Calculated properties

DD-r2SCAN predicts that tantalum at an interstitial site in m-HfO2 (net spin 0 μB at charge +5 and 1 μB at charge +4) (remark: the same atoms are lower as another defect; an unsure charge correction; such values missed their lab check) has a lattice relaxation energy in charge state +5, starting from the relaxed structure of charge state +4 of 0.97 eV, a Huang–Rhys factor S for relaxation in charge state +5 from the geometry of charge state +4 of 23, a ħΩ (charge +5, +5/+4 configuration coordinate) of 36 meV, a lattice relaxation energy in charge state +4, starting from the relaxed structure of charge state +5 of 1.00 eV, a Huang–Rhys factor S for relaxation in charge state +4 from the geometry of charge state +5 of 23 and a ħΩ (charge +4, +5/+4 configuration coordinate) of 36 meV.